When the reaction MoH2Cp2* → MoHCp2* + H* on Mo(321) precovered with 10.8 H per nm² (1.67 nm² of surface per periodic cell) is calculated with harmonic transition-state theory on r2SCAN+rVV10//rev-vdW-DF2 (remark: the same calculation in rev-vdW-DF2 missed its lab check on clean surfaces' barriers; may be too fast, as any rise to the separated fragments isn't counted), the log10 of the reactive sticking coefficient at 300 °C, neglecting site blocking by the layer is 0.0.
When N2H4(ads) → 2 NH2(ads) on Ir(211) with 12.8 preadsorbed F atoms per nm² (1.09 nm² of surface per periodic cell) is calculated with harmonic transition-state theory on optB88-vdW//rev-vdW-DF2 (remark: the same calculation in rev-vdW-DF2 missed its lab check on clean surfaces' barriers; the layer rearranges into a higher form than its reference, and a lower one may exist; any barrier to entering the layer is left out), the log10 of the reactive sticking coefficient at 300 °C, neglecting site blocking by the layer is 0.0.
We ran harmonic transition-state theory on r2SCAN+rVV10//rev-vdW-DF2 on the reaction CH3CH(CH3)OH* → CH3C(CH3)OH* + H* on Ru(0001) precovered with 0.6 p-cymene per nm² (1.59 nm² cell, cymene: p-cymene) (remark: the same calculation in rev-vdW-DF2 missed its lab check on clean surfaces' barriers; any barrier to entering the layer is left out; may be too fast, as any rise to the separated fragments isn't counted) and found that its log10 of the reactive sticking coefficient at 300 °C, neglecting site blocking by the layer is -1.8.
We ran harmonic transition-state theory on rev-vdW-DF2 on H transfer from adsorbed HCOOH to the surface, leaving adsorbed HCOO, on Rh(211) already bearing 1.7 MeCp ligands per square nanometer (1.78 nm² of surface per periodic cell) (remark: this method missed its lab check on clean surfaces' barriers; the layer has a lower arrangement that the search missed; any barrier to entering the layer is left out) and found that its log10 of the reactive sticking coefficient at 300 °C, neglecting site blocking by the layer is 0.0.